{"formula": "KAgHfTe3", "sg": "P21/m", "xc": "r2SCAN+rVV10", "remark": "another defect is cheaper", "energy of the cheapest swap of two unlike atoms [eV]": 1.73}
{"formula": "MgGeSb2", "sg": "I-42d", "case": "elements: metals", "xc": "r²SCAN", "energy of the cheapest swap of two unlike atoms [eV]": 0.76}
{"formula": "Mn2Si2Sm", "sg": "I4/mmm", "xc": "r²SCAN", "energy of the cheapest swap of two unlike atoms [eV]": 2.23}
{"formula": "Tb6AuTe5", "sg": "C2/m", "xc": "r²SCAN", "energy of the cheapest swap of two unlike atoms [eV]": 0.79}
{"formula": "AlMn2", "sg": "I4/mmm", "xc": "r²SCAN", "energy of the cheapest swap of two unlike atoms [eV]": 0.40}
{"formula": "CoOsV", "sg": "P63/mmc", "xc": "r²SCAN", "energy of the cheapest swap of two unlike atoms [eV]": 1.07}
{"formula": "MgMn2Ni9", "sg": "P4/mmm", "xc": "r²SCAN", "energy of the cheapest swap of two unlike atoms [eV]": -0.03}
{"formula": "Rh3Al5", "sg": "Cmmm", "xc": "r²SCAN", "energy of the cheapest swap of two unlike atoms [eV]": 0.91}